First-principles data

Within PBEsol ΔSCF on r2SCAN+rVV10 geometries, a surface W atom (bonded to 10 W, and to Cl and W of the adsorbate; 0.1 Å above the adsorbate-free surface's top heavy atom; one of 4 alike) beside reacted WCl6 (split into Cl4W (on W) and 2 × Cl (on W)) on adsorbate-free W(110) (coverage 0.88 per nm²) (remark: its lab check passed, but had no case like this; other products may be lower) is found to have a core-level W 4f7/2 binding energy (from the Fermi level, calibrated to one measured line) of 31.38 eV and a core-level W 4f7/2 binding-energy shift (relative to the substrate's own line) of -0.01 eV.